Calculated properties

We ran DD-RSH-CAM on interstitial Ta in diamond cubic Si [Fd-3m] and found that its Ta–Si nearest-neighbour bond length for charge +2 is 2.50 Å, its Ta–Si nearest-neighbour bond length for charge +1 is 2.43 Å, its Ta–Si nearest-neighbour bond length for charge 0 is 2.43 Å and its Ta–Si nearest-neighbour bond length for charge -1 is 2.43 Å.